Simulation summary

- orthorhombic Nd4Zn12PbSnGe4 (Pmm2): DFT-r2SCAN mean linear thermal expansion at 300 K in the full quasi-harmonic approximation by r2SCAN 22.8 10⁻⁶/K, share of the positive part of the expansion at 300 K that modes with a negative Grüneisen parameter cancel, by r2SCAN 0.00 %, product of Young's modulus and the square of r2SCAN's mean linear expansion at 300 K 45.4 J/(m³ K²)
- Pb3HfSn2O9 (P-3): r2SCAN+rVV10 volume 16.4 Å³/atom